PBEsol on r2SCAN geometries run on MoP (space group P-6m2), vacancy-mediated migration of Ir, on the Mo sublattice, in a pair with one Mo vacancy (remark: not checked against measurements; a structure wasn't relaxed in its final electronic state; a saddle isn't fully relaxed; an upper bound; activation energies built on it missed their lab check) finished: in-plane migration barrier, (001) plane = 4.07 eV, upper bound on the migration barrier for three-dimensional diffusion = 5.76 eV, highest saddle-point energy for solute jumps, relative to the most stable solute–vacancy pair = 1.68 eV